DFT results

Calculations on rhombohedral AlB₃As₄ (112̄0) (R3m, rhombohedral) (3.5 Å film) with HSE06 hybrid DFT (remark: doubtful: this k-mesh is coarse for a metal) yield an ionization potential (IP) of 6.04 eV.
With HISS, we obtain for monoclinic ZrSn₂S₄Se₂ (C2/m, monoclinic) (remark: doubtful) a directional harmonic mean hole mass ⟨1/mh*⟩⁻¹ of 0.675 m₀.